First-principles data

formula  symmetry  functional  result
C₁₇H₁₉N  P1̄  r2SCAN+rVV10 shifted to the HSE06 gap  refractive index at 589 nm (at 36° from c) 1.65; refractive index at 589 nm (perpendicular to the ac plane) 1.79; refractive index at 589 nm (at 37° from a) 1.85
PaSr₂Li₃Se₆  C2/m  r2SCAN+rVV10  calculated least direct gap with spin-orbit coupling 1.73 eV